Simulation summary

Sb2RhCoO6 (P4mm, #99) was studied in DFT (LDA), where its density of states within about 0.2 eV of the Fermi level equals 0.596 states/eV per atom.